Crystal, Case, Theory, Remark, Result
charge-compensated Lu-doped tetragonal HfO2 (P42/nmc) with Lu on 12.5% of cation sites and vacancies on 3.12% of O sites, "0 GPa, Hf28Lu4O62 quasirandom supercell, single configuration", r2SCAN+rVV10, "the tetragonal cell is distorted, and is tetragonal only on average", "Z*(Lu), mean 3.90 e; Z*(Hf), mean 5.22 e; Z*(O), mean -2.61 e"
ZrO2 with the monoclinic P21/c structure and dual cation substitution by Lu (6.25%) and Nb (6.25%), "0 GPa, Zr28Lu2Nb2O64 quasirandom supercell, single configuration", r2SCAN+rVV10, -, "Z*(Lu), mean 3.90 e; Z*(Zr), mean 5.32 e; Z*(Nb), mean 6.30 e; Z*(O), mean -2.65 e"
charge-compensated Lu-doped tetragonal ZrO2 (P42/nmc) with Lu on 18.8% of cation sites and vacancies on 4.69% of O sites, "0 GPa, Zr26Lu6O61 quasirandom supercell, single configuration", r2SCAN+rVV10, nearer to cubic than to tetragonal, "Z*(Lu), mean 3.92 e; Z*(Zr), mean 5.36 e; Z*(O), mean -2.67 e"